First-principles data

Q: What does HSE06-D3(BJ)//r2SCAN+rVV10 give for the reaction O-H* + MoO2Cl2 → O-MoO2Cl* + HCl at a full inhibitor layer of pyridine (bound by pyridine → C5H4N* + H*; 2.0 per nm²) on amorphous MoO3 with 4.1 OH per nm² (a model of molybdenum's native oxide) (1.46 nm² cell) (remark: not checked against measurements; one patch of a glass that a learned potential made)?
A: The reaction energy before product desorption, relative to the separated reactants is -0.75 eV.

Q: What does r2SCAN+rVV10 give for the reaction MoCl5 → MoCl4* + Cl* at a full inhibitor layer of butanethiol (bound by BuSH + F* → C4H9S* + HF; 4.2 per nm²), less one molecule per cell, on a-HfO2 with 6.7 F/nm² (surface cell area 1.19 nm²) (remark: one patch of a glass that a learned potential made; the slab has a lower form)?
A: The Mo–F distance of the forming or breaking bond in the activated complex is 2.12 angstrom, the Cl–Hf distance of the forming or breaking bond in the activated complex is 2.52 angstrom, the Mo–Cl distance of the forming or breaking bond in the activated complex is 3.20 angstrom and the F–Hf distance of the forming or breaking bond in the activated complex is 2.12 angstrom.

Q: What does transition-state theory on r2SCAN+rVV10 give for the reaction O-H* + Ru(tmm)(CO)3 → O-Ru(CO)3(tmm·H)* (Ru(tmm)(CO)3 = tricarbonyl(trimethylenemethane)ruthenium) at a full inhibitor layer of 3-hexyne (bound by hexyne + H* → C6H11*; 3.1 per nm²), less one molecule per cell, on TiN(111) capped by 1 ML O in the next-layer N positions, with one in three O bearing H (at a gas pressure of 10 Pa, in a 1.62 nm² simulation cell) (remark: not checked against measurements; from a constrained structure, not a true saddle; with estimated vibrations)?
A: The log10 of the first-order pre-exponential factor for reaction of the adsorbed species in s⁻¹ at 250 °C is 13.3 and the log10 of the forward rate constant from the adsorbed state (s⁻¹) at 250 °C is -16.7.

Q: What does r2SCAN+rVV10 give for tricarbonyl(trimethylenemethane)ruthenium adsorbed on a full inhibitor layer of 3-hexyne (bound by hexyne + H* → C6H11*; 2.8 per nm²), less one molecule per cell, on wurtzite CoO(0001) with 5.7 bridging OH per nm² (a model of cobalt's native oxide) (1.40 nm² cell) (remark: not checked against measurements)?
A: The adsorption energy of the intact molecule, negative when bound is -0.70 eV.

Task: estimate the r2SCAN+rVV10 result for the reaction CCTBA → Co2(CO)5(C6H10)* + CO (CCTBA = dicobalt hexacarbonyl tert-butylacetylene) on amorphous Si3N4 with 4.3 NH2 and 4.3 NH per nm² (1.16 nm² cell) (remark: not checked against measurements; its edge-sharing tetrahedra may be unusually reactive; one patch of a glass that a learned potential made; the reference surface relaxed to a lower form; the slab has a lower form).
Answer: reaction energy before product desorption, relative to the separated reactants -0.14 eV, E(separated products) − E(separated reactants) 0.10 eV and desorption energy of the gaseous by-product 0.25 eV

Task: estimate the transition-state theory on ωB97M-V//r2SCAN+rVV10 result for the reaction Mo(CO)6 → Mo(CO)5* + CO at a full inhibitor layer of (dimethylamino)dimethyl(octyl)silane (bound by SiMe2(nOct)(NMe2) + H* → SiC10H23* + C2H7N; 2.8 per nm²) on amorphous SiO2 surface with an OH density of 4.1 nm⁻² (at a gas pressure of 10 Pa, in a 1.45 nm² simulation cell) (remark: not checked against measurements; a higher saddle may lie on the way; an unconfirmed saddle; one patch of a glass that a learned potential made; the slab has a lower form; with estimated vibrations).
Answer: Arrhenius activation energy at 250 °C, relative to the adsorbed state 2.59 eV, log10 of the forward rate constant from the adsorbed state (s⁻¹) at 250 °C -12.8, base-10 logarithm of the reverse rate coefficient in s⁻¹ at 250 °C 10.6 and log10 of the fraction of impinging molecules that react at 250 °C -22.3

Task: estimate the transition-state theory on rev-vdW-DF2//r2SCAN+rVV10 result for the reaction MoOF3* + H2 → MoHOF2* + HF on Cu2O(100) (5.6 bridging OH/nm², a model of copper's native oxide) after O-H* + MoOF4 → O-MoOF3* + HF, with its product in place (at a gas pressure of 10 Pa, in a 1.43 nm² simulation cell) (remark: not checked against measurements; the precursor's own reaction is doubtful).
Answer: log10 of the site-normalized net reaction rate in s⁻¹ at 150 °C, with competing channels neglected -11.0, log10 of the site-normalized net reaction rate in s⁻¹ at 250 °C, with competing channels neglected -8.1, log10 of the site-normalized net reaction rate in s⁻¹ at 350 °C, with competing channels neglected -6.3 and log10 of the site-normalized net reaction rate in s⁻¹ at 450 °C, with competing channels neglected -5.0

Q: What does r2SCAN+rVV10 give for Mo(CO)6 adsorbed on a full inhibitor layer of trimethoxy(phenyl)silane (bound by SiPh(OMe)3 → SiC9H13O3* + ½ H2; 1.3 per nm²) on bare W(110) (1.48 nm² cell) (remark: not checked against measurements)?
A: The adsorption energy of the intact molecule, negative when bound is -0.81 eV.

Q: What does transition-state theory on HSE06-D3(BJ)//r2SCAN+rVV10 give for the reaction Ru(PhEt)* + H2 → Ru(H2)* + PhEt on amorphous WO3 with 4.1 OH per nm² (a model of tungsten's native oxide), carrying the product of Ru(PhEt)(Et-chd) → Ru(PhEt)* + Et-chd (1.46 nm² cell, gas at 10 Pa) (remark: not checked against measurements; a lower path may exist; a spin crossing wasn't calculated; its electronic state is in doubt; one patch of a glass that a learned potential made; the precursor's own reaction is doubtful; the products lie above the transition state; the saddle covers only an earlier part of the step)?
A: The Arrhenius activation energy at 250 °C, relative to the adsorbed state is 0.82 eV, the log10 of the forward rate constant from the adsorbed state (s⁻¹) at 250 °C is 4.6 and the log10 of the fraction of impinging molecules that react at 250 °C is -18.5.

Task: estimate the transition-state theory on optB88-vdW//r2SCAN+rVV10 result for the reaction [C6H5FN]* + HfCl4 → Cl* + [C6H5FN]HfCl3 at a full inhibitor layer of FC6H4NH2 (bound by FC6H4NH2 → C6H5NF* + ½ H2; 5.4 per nm²) on bare Cu(111) (1.48 nm² cell, gas at 10 Pa) (remark: not checked against measurements; a surface atom is drawn up, over an unknown barrier; no saddle was found; the products lie above the transition state; with estimated vibrations).
Answer: log10 of the site-normalized net reaction rate in s⁻¹ at 150 °C, with competing channels neglected -15.8, log10 of the site-normalized net reaction rate in s⁻¹ at 250 °C, with competing channels neglected -11.7 and log10 of the site-normalized net reaction rate in s⁻¹ at 350 °C, with competing channels neglected -9.0

Task: estimate the transition-state theory on optB88-vdW//r2SCAN+rVV10 result for the reaction SiH3Cl → SiH3* + Cl* (with one of the surface's OH pulled off it and onto the Si in the product's settled form, so that the unit has no bond to the surface) on amorphous Al2O3 surface with an OH density of 7.2 nm⁻² (at a gas pressure of 10 Pa, in a 1.11 nm² simulation cell) (remark: r2SCAN+rVV10 missed its lab check on sticking probabilities; a lower path may exist; a product has no bond to the surface, and might desorb; includes a surface proton's move; one patch of a glass that a learned potential made; the product can fall back, so it assumes a further step that takes 1 s; the slab has a lower form; with estimated vibrations).
Answer: log10 of the site-normalized net reaction rate in s⁻¹ at 150 °C, with competing channels neglected -4.4, log10 of the site-normalized net reaction rate in s⁻¹ at 250 °C, with competing channels neglected -4.0, log10 of the site-normalized net reaction rate in s⁻¹ at 350 °C, with competing channels neglected -5.4 and log10 of the site-normalized net reaction rate in s⁻¹ at 450 °C, with competing channels neglected -6.6

Q: What does transition-state theory on r2SCAN+rVV10 give for the reaction N-H* + Hf(MeCp)2Me(OMe) → N-Hf(MeCp)2Me* + MeOH (Hf(MeCp)2Me(OMe) = methoxo(methyl)bis(methylcyclopentadienyl)hafnium) on (NH2 + H)/Si(100)-(2×1) (1 NH2 and 1 H per dimer, all NH2 on the same side of the row) (at a gas pressure of 10 Pa, in a 1.18 nm² simulation cell) (remark: this method missed its lab check on sticking probabilities; a lower path may exist; crowded by its periodic images; with estimated vibrations)?
A: The log10 of the first-order pre-exponential factor for reaction of the adsorbed species in s⁻¹ at 250 °C is 11.4 and the log10 of the forward rate constant from the adsorbed state (s⁻¹) at 250 °C is 1.1.

Q: What does r2SCAN+rVV10 give for the reaction MoO2Cl2 → MoO2Cl* + Cl* at a full inhibitor layer of aniline (bound by aniline → aniline*; 1.3 per nm²), less one molecule per cell, on Ir(111) (clean surface) (surface cell area 1.59 nm²) (remark: not checked against measurements)?
A: The reaction energy before product desorption, relative to the separated reactants is -2.92 eV.

Q: What does transition-state theory on r2SCAN+rVV10 give for the reaction O-H* + Ru(EtCp)2 → O-Ru(EtCp)* + EtCpH (Ru(EtCp)2 = bis(ethylcyclopentadienyl)ruthenium) on GaN(0001), with OH on three in four of the top Ga atoms and H2O on the rest (1.05 nm² cell, gas at 10 Pa) (remark: this method missed its lab check on sticking probabilities; a lower path may exist; the polar slab has an unscreened field; the slab has a lower form)?
A: The Arrhenius activation energy at 250 °C, relative to the adsorbed state is 2.42 eV, the log10 of the first-order pre-exponential factor for reaction of the adsorbed species in s⁻¹ at 250 °C is 12.3, the log10 of the forward rate constant from the adsorbed state (s⁻¹) at 250 °C is -11.1, the base-10 logarithm of the reverse rate coefficient in s⁻¹ at 250 °C is 4.9 and the log10 of the fraction of impinging molecules that react at 250 °C is -21.7.

Q: What does r2SCAN+rVV10 give for HfCl4 adsorbed on a full inhibitor layer of butanethiol (bound by BuSH + OH* → C4H9S* + H2O; 3.8 per nm²), less one molecule per cell, on disordered RuO2 layer on Ru(0001), with 3.8 OH per nm² (a model of ruthenium's native oxide) (surface cell area 1.57 nm²) (remark: one patch of a glass that a learned potential made; the reference layer relaxed to a lower form)?
A: The d_min(Cl_molecule–Ru_surface) is 2.52 angstrom, the d_min(Hf_molecule–O_surface) is 2.05 angstrom, the precursor Hf height above the top non-hydrogen atom of the undisturbed layer is -2.1 angstrom and the Q_Bader(adsorbate) is -0.05 e.

Q: What does transition-state theory on rev-vdW-DF2//r2SCAN+rVV10 give for the reaction C5H13O2Si* + H2O → C5H14O2Si + OH* at a full inhibitor layer of trimethoxy(propyl)silane (bound by Si(nPr)(OMe)3 → SiC5H13O2* + CH3O*; 1.3 per nm²) on clean TiSi2(001) with the C54 structure (at a gas pressure of 10 Pa, in a 1.57 nm² simulation cell) (remark: r2SCAN+rVV10 missed its lab check on layers' densities and losses; the slab has a lower form)?
A: The Arrhenius activation energy at 250 °C, relative to the adsorbed state is 0.51 eV, the log10 of the forward rate constant from the adsorbed state (s⁻¹) at 250 °C is 7.5, the base-10 logarithm of the reverse rate coefficient in s⁻¹ at 250 °C is 6.4, the kB T² d ln k_des/dT for the gaseous product at 250 °C is 1.28 eV, the log10 of the desorption rate constant of the gaseous product in s⁻¹ at 250 °C is 8.3 and the log10 of the fraction of impinging molecules that react at 250 °C is -1.5.

Q: What does RPBE//r2SCAN+rVV10 give for the reaction C7H18NSi* + H2 → SiMe3(NEt2) + H* at a full inhibitor layer of (diethylamino)trimethylsilane (bound by SiMe3(NEt2) → SiC7H18N* + ½ H2; 1.9 per nm²) on Ru(0001) (clean surface) (surface cell area 1.57 nm²) (remark: r2SCAN+rVV10 missed its lab check on layers' densities and losses)?
A: The reaction energy before product desorption, relative to the separated reactants is -0.60 eV.

Q: What does optB88-vdW//r2SCAN+rVV10 give for the reaction MoF6 → MoF4* + F* + F* at a full inhibitor layer of aniline (bound by aniline → C6H6N* + ½ H2; 2.6 per nm²), less one molecule per cell, on Mo(110) (clean surface) (surface cell area 1.54 nm²) (remark: not checked against measurements)?
A: The reaction energy before product desorption, relative to the separated reactants is -3.90 eV.

Task: estimate the ωB97M-V//r2SCAN+rVV10 result for the reaction Ge-H* + SiCl4 → Ge-SiCl3* + HCl on H-passivated Ge(100)-2×1 with each dimer atom bonded to one H (surface cell area 1.28 nm²) (remark: r2SCAN+rVV10 missed its lab check on barriers).
Answer: activation energy from the adsorbed state 2.06 eV and ΔE‡ relative to the separated reactants 1.62 eV

Q: What does r2SCAN+rVV10 give for a full inhibitor layer of (dimethylamino)trimethylsilane (bound by SiMe3(NMe2) → SiC5H14N* + ½ H2) on bare tetragonal W2N(001), of the β-Mo2N type (1.46 nm² cell, 2.0 molecules per nm²) (remark: the slab has a lower form)?
A: The maximum opening diameter after the weakest-bound molecule is lost is 4.8 angstrom, the surface coverage θ from the molecules' van der Waals radii is 0.82, the diameter of the largest opening between the molecules is 3.2 angstrom and the mean z_top of the molecules above the surface is 5.2 angstrom.

Q: What does optB88-vdW//r2SCAN+rVV10 give for the reaction [C6H5N]H* + HfCl4 → [C6H5N]HfCl3* + HCl at a full inhibitor layer of aniline (bound by aniline → C6H6N* + ½ H2; 2.4 per nm²) on Ta(110) (clean surface) (surface cell area 1.23 nm²) (remark: not checked against measurements)?
A: The ΔE‡ relative to the separated reactants is 0.37 eV, the activation energy from the adsorbed state is 1.28 eV and the E(separated products) − E(separated reactants) is -0.24 eV.

Q: What does transition-state theory on HSE06-D3(BJ)//r2SCAN+rVV10 give for the reaction Si-H* + RuO4 → Si-(RuO4·H)* on H-terminated Si0.5Ge0.5(100)-(2×1) (one H per dimer atom) (at a gas pressure of 10 Pa, in a 1.22 nm² simulation cell) (remark: r2SCAN+rVV10 missed its lab check on sticking probabilities; a lower, reacted state exists; its electronic state is in doubt; one random arrangement of the alloy)?
A: The Arrhenius activation energy at 250 °C, relative to the adsorbed state is 0.08 eV, the log10 of the forward rate constant from the adsorbed state (s⁻¹) at 250 °C is 11.6, the base-10 logarithm of the reverse rate coefficient in s⁻¹ at 250 °C is -17.9 and the log10 of the fraction of impinging molecules that react at 250 °C is -0.7.

Task: estimate the optB88-vdW//r2SCAN+rVV10 result for the reaction Ru(EtCp)2 → C14H17Ru* + H* (by C-H scission; Ru(EtCp)2 = bis(ethylcyclopentadienyl)ruthenium) at a full inhibitor layer of aniline (bound by aniline → C6H6N* + H*; 2.7 per nm²), less one molecule per cell, on unpassivated (010)-oriented NiSi (Pnma axes, with b the smallest lattice constant) (surface cell area 1.13 nm²) (remark: not checked against measurements; crowded by its periodic images; the slab has a lower form).
Answer: activation energy from the adsorbed state 1.40 eV

Q: What does RPBE//r2SCAN+rVV10 give for the reaction Ru(tmm)(CO)3 → Ru(tmm)(CO)2* + CO* (with further changes of bonds; Ru(tmm)(CO)3 = tricarbonyl(trimethylenemethane)ruthenium) on bare CoSi2(111), ending in a Si-Co-Si trilayer (1.10 nm² cell) (remark: not checked against measurements; other bonds change too)?
A: The reaction energy before product desorption, relative to the separated reactants is -0.59 eV.